Relaxed structures from a DFT study of interstitial Zn at the P core of the 30° Shockley partial in GaP (F-43m)

They can include metastable forms and reference structures, such as a clean host or a free molecule. Learned potentials proposed many of the starting structures, and made any amorphous part.

The defect in the dipole's cell (Ga288P288Zn, charge +1, net moment 1 μB), relaxed in r2SCAN:
577
Lattice="20.6184 -18.908 0.9328 19.5518 18.908 -0.8187 0 0 15.4207" pbc="T T T"
P 12.025 9.066 -0.345
Ga 27.622 9.827 -0.274
P 16.542 5.899 -0.175
Ga 25.444 6.669 -0.196
P 18.743 9.034 -0.155
P 25.413 9.028 -0.2
Ga 14.272 9.836 -0.224
P 14.289 12.197 -0.197
P 21.075 2.741 -0.067
Ga 16.622 3.544 -0.113
Ga 23.293 3.528 -0.091
P 23.226 5.887 -0.144
Ga 18.775 6.677 -0.143
Ga 20.971 9.813 -0.15
P 20.968 12.173 -0.115
Ga 16.532 12.974 -0.125
Ga 23.188 12.952 -0.143
P 23.207 15.314 -0.07
Ga 14.646 0.394 0.048
Ga 21.185 0.383 0.045
P 16.591 15.333 -0.041
Ga 18.83 16.132 -0.015
P 12.486 -0.44 0.124
Ga 25.828 -2.746 0.229
Ga 12.498 -2.812 0.275
P 28.168 -6.667 0.388
P 10.343 -3.736 0.444
P 30.426 -3.448 0.388
Ga 10.315 -6.06 0.452
Ga 30.408 -5.832 0.48
P 8.068 -6.736 0.573
Ga 5.857 -2.803 0.685
Ga 32.693 -2.7 0.827
P 5.918 -0.421 0.831
Ga 3.76 0.411 0.934
P 39.639 -0.408 1.062
Ga 37.434 0.396 1.119
P 32.867 -0.356 1.229
Zn 8.796 1.806 1.183
P 4.035 2.767 1.151
Ga 6.269 3.577 1.223
P 6.377 5.925 1.319
Ga 33.163 3.602 1.442
P 33.2 5.952 1.477
Ga 8.63 6.679 1.51
P 9.22 -0.58 1.592
P 11.036 2.724 1.642
P 30.953 2.885 1.609
Ga 28.76 6.727 1.611
P 28.744 9.074 1.632
Ga 10.897 9.868 1.56
Ga 13.314 3.56 1.741
P 13.174 5.909 1.659
P 26.561 5.9 1.723
Ga 15.42 6.689 1.74
P 15.392 9.047 1.718
Ga 24.303 9.808 1.737
P 17.733 2.746 1.841
P 24.409 2.745 1.84
Ga 26.618 3.537 1.777
P 19.89 5.888 1.793
Ga 22.115 6.669 1.784
P 22.082 9.028 1.774
Ga 17.629 9.824 1.771
P 17.637 12.184 1.805
P 24.293 12.167 1.768
Ga 19.867 12.967 1.823
P 28.887 -0.392 1.882
Ga 24.538 0.387 1.937
Ga 19.959 3.53 1.85
P 19.914 15.329 1.905
Ga 22.138 16.124 1.887
P 15.658 -0.402 2.032
P 22.325 -0.405 1.973
Ga 11.37 0.344 2.009
Ga 17.871 0.391 1.99
P 18.008 -16.143 2.122
Ga 20.227 -15.343 2.09
P 20.235 -3.545 2.106
Ga 15.783 -2.762 2.131
Ga 22.459 -2.761 2.109
P 20.293 -12.983 2.164
Ga 15.862 -12.183 2.222
Ga 22.52 -12.193 2.174
P 15.867 -9.826 2.245
P 22.548 -9.833 2.201
Ga 18.087 -9.045 2.202
Ga 24.781 -9.049 2.245
P 18.067 -6.686 2.186
P 24.777 -6.688 2.218
Ga 20.29 -5.903 2.171
P 13.574 -3.562 2.219
P 26.973 -3.535 2.198
Ga 29.205 -2.709 2.239
Ga 30.94 0.627 2.242
Ga 13.614 -5.925 2.262
Ga 27.013 -5.894 2.288
Ga 9.182 -2.922 2.31
P 29.279 -9.855 2.393
Ga 11.419 -9.078 2.37
P 11.405 -6.724 2.398
P 31.534 -6.663 2.443
Ga 6.955 -5.964 2.516
P 6.961 -3.602 2.573
Ga 33.787 -5.908 2.653
P 33.838 -3.547 2.736
Ga 36.102 -2.777 2.828
Ga 7.125 0.273 2.753
P 2.726 -0.412 2.866
Ga 0.526 0.401 2.919
P 36.336 -0.419 3.029
Ga 34.143 0.362 3.126
P 7.492 2.673 3.124
P 34.247 2.753 3.326
Ga 32.097 6.719 3.424
Ga 9.823 3.474 3.537
Ga 29.887 3.694 3.548
P 9.776 5.849 3.462
P 29.859 6.018 3.539
P 12.017 9.048 3.513
Ga 12.024 6.673 3.567
Ga 14.263 9.832 3.635
Ga 27.634 9.83 3.577
P 14.375 2.739 3.719
P 27.729 2.756 3.697
P 16.536 5.891 3.684
P 23.233 5.889 3.709
Ga 18.771 6.673 3.714
Ga 25.45 6.679 3.656
P 18.743 9.032 3.7
P 25.418 9.037 3.654
Ga 20.972 9.813 3.706
P 14.278 12.197 3.661
P 20.975 12.175 3.739
Ga 16.521 12.972 3.735
Ga 23.198 12.956 3.714
Ga 27.803 0.373 3.826
P 21.08 2.743 3.787
Ga 16.614 3.533 3.755
Ga 23.295 3.53 3.762
P 16.572 15.332 3.825
P 23.237 15.32 3.788
Ga 18.809 16.129 3.845
P 19.008 -0.403 3.91
P 25.606 -0.406 3.903
Ga 14.499 0.386 3.937
Ga 21.216 0.386 3.891
P 21.326 -16.139 4.013
Ga 23.557 -15.335 4.025
Ga 19.118 -2.76 4.025
Ga 16.9 -15.349 4.066
P 16.96 -12.984 4.133
P 23.635 -12.978 4.105
Ga 19.18 -12.194 4.1
P 19.198 -9.833 4.127
Ga 21.424 -9.047 4.126
P 21.41 -6.688 4.107
Ga 16.955 -5.908 4.115
Ga 23.641 -5.907 4.131
P 16.903 -3.55 4.055
P 23.588 -3.549 4.059
Ga 12.448 -2.785 4.14
Ga 25.818 -2.755 4.092
P 12.254 -0.427 4.059
Ga 25.871 -12.187 4.173
P 25.913 -9.826 4.188
Ga 14.759 -9.053 4.184
P 14.739 -6.697 4.174
P 28.171 -6.663 4.242
P 30.44 -3.444 4.238
P 12.546 -9.845 4.266
Ga 28.157 -9.037 4.294
Ga 10.261 -5.909 4.315
Ga 30.413 -5.829 4.334
P 10.224 -3.509 4.328
P 8.062 -6.721 4.428
Ga 5.909 -2.824 4.563
Ga 32.73 -2.732 4.67
P 6.1 -0.457 4.733
Ga 31.009 0.624 4.722
Ga 3.88 0.394 4.781
P 39.574 -0.409 4.935
Ga 37.373 0.398 5.003
P 4.076 2.756 5.001
P 33.059 -0.413 5.074
Ga 6.322 3.542 5.103
P 6.394 5.904 5.16
Ga 33.184 3.607 5.276
P 33.208 5.955 5.332
P 30.989 2.869 5.426
Ga 8.642 6.673 5.355
Ga 10.895 9.867 5.414
P 10.963 2.67 5.528
P 13.156 5.88 5.521
Ga 28.756 6.733 5.49
P 28.743 9.078 5.494
Ga 13.214 3.515 5.608
Ga 26.609 3.541 5.612
P 19.891 5.887 5.647
P 26.557 5.903 5.579
Ga 15.403 6.673 5.595
Ga 22.115 6.667 5.637
P 15.385 9.034 5.572
P 22.08 9.025 5.629
Ga 17.624 9.816 5.625
Ga 24.301 9.801 5.594
P 24.288 12.157 5.629
P 29.065 -0.342 5.728
P 17.741 2.746 5.698
P 24.402 2.745 5.696
Ga 19.964 3.53 5.705
P 17.637 12.177 5.657
Ga 19.867 12.964 5.675
Ga 22.137 16.128 5.733
P 15.683 -0.408 5.835
P 22.304 -0.407 5.843
Ga 17.888 0.39 5.814
Ga 24.506 0.387 5.817
P 19.915 15.326 5.751
Ga 20.215 -15.341 5.949
P 17.993 -16.142 5.981
P 20.288 -12.98 6.021
Ga 22.515 -12.187 6.033
P 18.066 -6.686 6.047
Ga 20.289 -5.904 6.029
P 13.58 -3.572 6.046
P 20.231 -3.546 5.967
P 26.995 -3.517 6.05
Ga 15.785 -2.767 5.972
Ga 22.454 -2.763 5.968
Ga 15.867 -12.18 6.076
P 15.869 -9.824 6.104
P 22.548 -9.827 6.057
Ga 18.088 -9.044 6.06
Ga 24.782 -9.041 6.103
P 24.784 -6.679 6.074
Ga 13.619 -5.932 6.104
Ga 27.023 -5.881 6.143
Ga 29.234 -2.677 6.087
Ga 11.173 0.354 6.051
P 29.28 -9.859 6.244
Ga 11.419 -9.083 6.193
P 11.409 -6.733 6.19
P 31.53 -6.663 6.3
Ga 6.951 -5.987 6.385
Ga 9.154 -2.894 6.376
Ga 33.781 -5.906 6.518
P 6.951 -3.64 6.468
P 33.824 -3.544 6.615
Ga 36.084 -2.766 6.695
P 2.731 -0.407 6.677
Ga 0.534 0.403 6.738
Ga 7.073 0.404 6.723
P 36.265 -0.403 6.927
Ga 34.054 0.421 7.049
P 7.466 2.732 7.019
P 9.15 -0.6 7.065
P 34.233 2.785 7.193
P 9.768 5.852 7.317
Ga 32.089 6.723 7.277
Ga 9.76 3.473 7.356
Ga 29.894 3.59 7.382
P 29.874 5.949 7.385
Ga 12.014 6.674 7.418
P 12.016 9.048 7.367
Ga 27.623 9.82 7.436
P 27.711 2.772 7.542
P 16.539 5.897 7.537
Ga 25.444 6.667 7.515
P 25.413 9.025 7.511
Ga 14.263 9.827 7.488
P 14.285 12.19 7.513
Ga 27.88 0.42 7.619
P 14.384 2.741 7.56
P 21.077 2.74 7.645
Ga 16.61 3.542 7.603
Ga 23.294 3.528 7.62
P 23.226 5.885 7.566
Ga 18.772 6.675 7.568
P 18.742 9.033 7.555
Ga 20.97 9.812 7.561
P 20.967 12.172 7.595
Ga 16.527 12.97 7.586
Ga 23.188 12.952 7.568
P 23.207 15.313 7.642
P 25.667 -0.393 7.73
P 16.586 15.33 7.67
Ga 18.824 16.13 7.697
P 18.972 -0.402 7.774
Ga 14.632 0.395 7.763
Ga 21.187 0.383 7.756
P 21.332 -16.139 7.858
Ga 16.898 -15.344 7.928
Ga 23.567 -15.339 7.87
P 16.888 -3.546 7.913
P 23.597 -3.543 7.912
Ga 19.106 -2.759 7.882
Ga 25.828 -2.745 7.939
P 12.475 -0.446 7.851
P 16.959 -12.981 7.991
P 23.639 -12.981 7.952
Ga 19.179 -12.193 7.958
Ga 25.88 -12.204 8.02
P 19.2 -9.832 7.983
P 25.915 -9.837 8.038
Ga 14.748 -9.052 8.04
Ga 21.426 -9.046 7.982
P 14.726 -6.693 8.033
P 21.415 -6.686 7.962
Ga 16.944 -5.906 7.972
Ga 23.646 -5.901 7.985
Ga 12.495 -2.815 7.988
P 12.528 -9.829 8.121
Ga 28.156 -9.043 8.145
P 28.167 -6.667 8.097
P 30.425 -3.448 8.098
Ga 10.316 -6.067 8.16
Ga 30.407 -5.832 8.19
P 10.347 -3.75 8.162
P 8.072 -6.747 8.285
Ga 5.857 -2.801 8.405
Ga 32.693 -2.701 8.538
P 5.896 -0.421 8.557
Ga 3.748 0.422 8.649
P 39.627 -0.409 8.78
Ga 37.426 0.396 8.834
P 32.867 -0.356 8.94
P 4.053 2.772 8.866
Ga 6.317 3.548 8.928
P 6.383 5.907 9.028
Ga 33.163 3.602 9.152
P 33.2 5.952 9.188
Ga 8.635 6.673 9.205
P 9.215 -0.608 9.33
P 10.992 2.697 9.331
P 30.952 2.886 9.32
Ga 28.761 6.724 9.321
P 28.745 9.07 9.343
Ga 10.894 9.866 9.268
Ga 13.222 3.536 9.443
P 13.166 5.895 9.368
P 26.562 5.898 9.434
Ga 15.408 6.681 9.449
P 15.388 9.041 9.428
Ga 24.302 9.805 9.447
Ga 26.619 3.536 9.487
P 19.889 5.887 9.503
Ga 22.114 6.668 9.494
P 22.081 9.027 9.484
Ga 17.625 9.821 9.48
P 17.636 12.181 9.515
P 24.294 12.164 9.477
Ga 19.866 12.966 9.533
P 28.887 -0.391 9.593
Ga 24.539 0.387 9.647
P 17.733 2.746 9.551
P 24.41 2.745 9.55
Ga 19.958 3.53 9.56
P 19.912 15.328 9.615
Ga 22.137 16.124 9.596
P 15.657 -0.402 9.74
P 22.327 -0.405 9.683
Ga 11.306 0.371 9.701
Ga 17.869 0.391 9.7
P 18.004 -16.143 9.832
Ga 20.223 -15.342 9.8
P 20.235 -3.545 9.817
Ga 15.782 -2.762 9.841
Ga 22.459 -2.761 9.819
P 20.292 -12.982 9.875
Ga 15.861 -12.183 9.932
Ga 22.52 -12.194 9.885
P 22.547 -9.833 9.912
Ga 18.086 -9.045 9.913
P 18.067 -6.686 9.897
P 24.777 -6.688 9.928
Ga 20.29 -5.903 9.881
P 13.577 -3.565 9.93
P 26.972 -3.534 9.907
Ga 29.205 -2.708 9.949
P 15.867 -9.827 9.956
Ga 24.781 -9.049 9.954
Ga 13.615 -5.927 9.973
Ga 27.012 -5.892 9.996
Ga 9.189 -2.901 10.012
Ga 30.939 0.628 9.953
P 29.278 -9.859 10.1
Ga 11.421 -9.084 10.079
P 11.409 -6.734 10.104
P 31.533 -6.665 10.153
Ga 6.957 -5.971 10.223
P 6.975 -3.618 10.274
Ga 7.214 0.381 10.346
Ga 33.786 -5.909 10.363
P 33.836 -3.548 10.447
Ga 36.1 -2.777 10.539
P 2.72 -0.413 10.576
Ga 0.522 0.402 10.632
P 36.332 -0.419 10.744
Ga 34.14 0.363 10.839
P 7.502 2.705 10.835
P 34.246 2.753 11.037
Ga 32.097 6.719 11.136
Ga 9.777 3.46 11.167
P 9.777 5.845 11.162
P 12.017 9.049 11.221
Ga 29.887 3.694 11.259
P 29.859 6.018 11.251
Ga 12.019 6.674 11.267
Ga 14.262 9.832 11.343
Ga 27.634 9.826 11.287
P 14.364 2.742 11.407
P 27.729 2.755 11.408
P 16.535 5.89 11.391
P 23.232 5.889 11.419
Ga 18.769 6.673 11.423
Ga 25.45 6.677 11.367
P 18.743 9.032 11.409
P 25.418 9.036 11.364
Ga 20.972 9.815 11.416
P 14.279 12.197 11.371
P 20.978 12.177 11.448
Ga 16.521 12.972 11.445
Ga 23.202 12.961 11.421
Ga 27.803 0.373 11.537
P 21.081 2.743 11.496
Ga 16.603 3.532 11.457
Ga 23.295 3.529 11.472
P 16.573 15.332 11.535
P 23.25 15.328 11.491
P 19.009 -0.403 11.619
P 25.606 -0.406 11.614
Ga 14.488 0.391 11.637
Ga 21.216 0.386 11.601
Ga 18.81 16.129 11.555
P 21.323 -16.139 11.72
Ga 23.555 -15.337 11.726
Ga 19.118 -2.761 11.735
P 12.243 -0.42 11.738
Ga 16.898 -15.348 11.777
P 16.959 -12.984 11.844
P 23.636 -12.979 11.815
Ga 19.179 -12.194 11.81
P 19.197 -9.832 11.838
Ga 21.423 -9.047 11.836
P 21.41 -6.688 11.818
Ga 16.954 -5.908 11.826
Ga 23.641 -5.907 11.841
P 16.904 -3.55 11.765
P 23.588 -3.549 11.769
Ga 12.445 -2.779 11.844
Ga 25.817 -2.755 11.802
Ga 25.874 -12.192 11.873
P 25.913 -9.828 11.895
Ga 14.758 -9.053 11.895
P 14.739 -6.698 11.886
P 28.17 -6.659 11.949
P 30.44 -3.443 11.948
P 12.546 -9.845 11.978
Ga 28.154 -9.032 11.995
Ga 10.265 -5.921 12.018
Ga 30.413 -5.828 12.042
P 10.231 -3.532 12.017
P 8.063 -6.727 12.137
Ga 5.927 -2.807 12.244
P 6.169 -0.434 12.334
Ga 32.729 -2.731 12.38
Ga 31.008 0.624 12.434
Ga 3.924 0.389 12.461
P 39.576 -0.41 12.648
Ga 37.374 0.398 12.715
P 4.07 2.753 12.707
Ga 6.305 3.546 12.711
P 33.057 -0.412 12.786
P 6.392 5.906 12.871
Ga 33.184 3.608 12.988
P 33.208 5.956 13.044
Ga 8.633 6.696 13.029
P 30.989 2.87 13.137
Ga 10.898 9.873 13.119
P 10.972 2.668 13.175
P 13.16 5.884 13.223
Ga 28.755 6.734 13.202
P 28.742 9.08 13.207
Ga 13.222 3.52 13.298
Ga 26.609 3.542 13.323
P 26.557 5.904 13.289
Ga 15.407 6.675 13.302
Ga 22.115 6.667 13.346
P 15.387 9.037 13.28
P 22.08 9.025 13.339
Ga 17.627 9.818 13.334
Ga 24.3 9.801 13.303
P 24.287 12.157 13.337
P 29.065 -0.341 13.439
P 17.74 2.746 13.4
P 24.402 2.745 13.406
Ga 19.963 3.53 13.412
P 19.891 5.887 13.356
P 17.64 12.179 13.366
Ga 19.87 12.966 13.383
Ga 22.146 16.129 13.436
P 15.681 -0.406 13.535
Ga 17.887 0.391 13.52
Ga 24.506 0.387 13.528
P 19.921 15.328 13.459
P 22.303 -0.407 13.554
P 17.992 -16.141 13.691
Ga 20.214 -15.341 13.657
P 20.288 -12.98 13.731
Ga 22.515 -12.186 13.74
Ga 20.289 -5.904 13.74
P 20.231 -3.546 13.678
Ga 15.785 -2.766 13.681
Ga 22.455 -2.763 13.678
Ga 11.185 0.354 13.732
Ga 15.867 -12.18 13.787
P 15.869 -9.824 13.815
P 22.548 -9.827 13.767
Ga 18.088 -9.044 13.771
Ga 24.783 -9.041 13.81
P 18.066 -6.685 13.757
P 24.784 -6.679 13.784
Ga 13.618 -5.929 13.813
P 13.578 -3.567 13.752
P 26.995 -3.517 13.761
Ga 29.234 -2.676 13.797
P 29.278 -9.844 13.947
Ga 11.419 -9.082 13.906
P 11.408 -6.73 13.902
Ga 27.023 -5.881 13.852
P 31.531 -6.659 14.009
Ga 9.156 -2.922 14.049
Ga 6.948 -5.985 14.087
Ga 33.783 -5.904 14.227
P 6.946 -3.636 14.163
P 33.825 -3.543 14.325
Ga 36.086 -2.765 14.405
P 2.763 -0.406 14.367
Ga 0.556 0.401 14.439
Ga 7.082 0.374 14.369
P 36.266 -0.402 14.638
P 9.175 -0.633 14.712
P 7.468 2.75 14.722
Ga 34.055 0.421 14.76
P 34.235 2.785 14.904
Ga 9.824 3.609 14.934
P 9.776 5.936 15.014
Ga 32.089 6.725 14.989
Ga 29.894 3.591 15.094
P 29.874 5.95 15.096
Ga 12.043 6.7 15.121
Ga 27.88 0.42 15.33
P 14.394 2.741 15.255
P 27.71 2.772 15.253
P 25.666 -0.394 15.44
P 18.97 -0.401 15.483
P 21.332 -16.14 15.566
Ga 16.9 -15.344 15.639
Ga 23.561 -15.338 15.57
P 16.887 -3.545 15.623
P 23.597 -3.543 15.622
Ga 19.105 -2.758 15.592
P 16.96 -12.981 15.702
P 23.639 -12.98 15.661
Ga 19.18 -12.193 15.668
Ga 25.876 -12.198 15.722
P 19.201 -9.832 15.694
P 25.914 -9.834 15.747
Ga 21.426 -9.046 15.692
P 14.724 -6.691 15.743
P 21.416 -6.686 15.673
Ga 16.943 -5.905 15.683
Ga 23.646 -5.902 15.696
P 12.527 -9.826 15.834
Ga 14.748 -9.051 15.751
Ga 28.155 -9.042 15.855
